DFT results

[SevenNet-l3i5 (machine-learned potential)] ZnLuCa in I4mm: modulus of rigidity (Hill average) = 17.17 GPa, E_Hill = 43.89 GPa, C11 = 57.69 GPa, C12 = 24.35 GPa, C13 = 22.73 GPa, C33 = 44.46 GPa
[PET-MAD-S 1.6+D3(BJ) (machine-learned potential)] GaAl2Sc3N6 in P3m1: modulus of rigidity (Hill average) = 63.74 GPa, E_Hill = 169.6 GPa, C11 = 264.0 GPa, C12 = 118.3 GPa, C13 = 132.5 GPa, C33 = 208.9 GPa
[GGA-PBEsol] AuNaBa2O4 in P4/mmm: modulus of rigidity (Hill average) = 46.31 GPa, E_Hill = 117.4 GPa, Poisson's ratio (Hill) = 0.268, longitudinal sound velocity vl (polycrystalline) = 4.540 km/s, transverse sound velocity vt of the polycrystalline aggregate = 2.558 km/s
[GGA-PBEsol] In3BiTe4 in I4/mmm: modulus of rigidity (Hill average) = 13.32 GPa, E_Hill = 36.39 GPa, C11 = 83.52 GPa, C12 = 34.15 GPa, C13 = 27.14 GPa, C33 = 68.70 GPa
[PET-OMat-S (machine-learned potential)] Ti2Mo2Pt in I4/mmm: modulus of rigidity (Hill average) = 80.08 GPa, E_Hill = 211.1 GPa, C11 = 296.9 GPa, C12 = 156.8 GPa, C13 = 132.2 GPa, C33 = 304.1 GPa
[SOGGA] PbRuTeO6 in P312: modulus of rigidity (Hill average) = 44.47 GPa, E_Hill = 116.4 GPa, C11 = 222.4 GPa, C12 = 117.7 GPa, C13 = 61.39 GPa, C33 = 98.90 GPa
[Stillinger-Weber (force field)] ordered Hg0.25Zn0.5Cd0.25Te in Pm: modulus of rigidity (Hill average) = 18.80 GPa, E_Hill = 49.88 GPa, highest Gamma-point phonon wavenumber of the calculated cell = 269.1 cm^-1, mixing energy relative to HgZn3Te4 and HgCd3Te4 in the Pmm2 structure = 4.218 meV per atom, Poisson's ratio (Hill) = 0.326, longitudinal sound velocity vl (polycrystalline) = 3.378 km/s
[GGA-PBEsol] TiZnCu2S4 in I-42m: modulus of rigidity (Hill average) = 19.81 GPa, E_Hill = 55.30 GPa, C11 = 107.9 GPa, C12 = 85.49 GPa, C13 = 76.57 GPa